Computed values

Crystal, Space group, System, Functional, Remark, Mean electron effective mass [electron masses], experimental value
β-Si3N4, -, -, GGA-PBE, -, 0.50, "Si3N4 (amorphous): electron mass 0.5 m_e (film, approximate value)"
ordered Sn0.5Si0.5O2, P2, "+3% [100] uniaxial strain, lateral dimensions fixed", GGA-PBEsol, -, 0.47, -
ordered Sn0.125Si0.875C, R3m, "biaxially strained by +3% in the (0001) plane, cell otherwise fixed", GFN1-xTB (tight binding), -, 0.79, -
MoSeTe, P-6m2, -, GGA-PBE, -, 0.70, -
Ge2N2O, Cc, under uniaxial strain of +0.5% in the [010] direction, optB86b-vdW, -, 0.31, -
SnSiGe2O8, P2/m, sheared by +1.12% between the [001] and [010] axes, GGA-PBE, -, 0.24, -
RbAgCl2, P-3m1, -, GGA-PBEsol, -, 0.35, -
BiGaS2Te, Imm2, -, mBJ, doubtful, 1.06, -
ordered GeS0.5Se0.5, Pmn21, -, rev-vdW-DF2, -, 0.29, -
yttrium scandium aluminum oxide Y2ScAlO6, P4/mmm, -, GGA-PBEsol, -, 0.48, -
bismuth niobium oxide BiNbO4, Cmmm, -, r²SCAN, -, 0.61, -
Sr2HfTiO6, I4/m, -, r²SCAN, doubtful, 0.81, -